## 1L-WSe2, recoil ejection of Se from the surface, kick 25° from the outward normal at a random open azimuth to the Se atom, which has 3 Se-W bonds to the surface and is outermost, 1.51 nm² cell at 0 K, one trajectory after a recoil of 6.472 eV
r2SCAN molecular dynamics results
normal translational energy En of Se at time 14.73 fs: 4.12 eV
normal translational energy En of Se at time 34.99 fs: 2.15 eV
normal translational energy En of Se at time 59.7 fs: 0.94 eV
normal translational energy En of Se at time 100.56 fs: 0.57 eV
normal translational energy En of Se at time 142.56 fs: 0.48 eV
normal translational energy En of Se at time 190.56 fs: 0.42 eV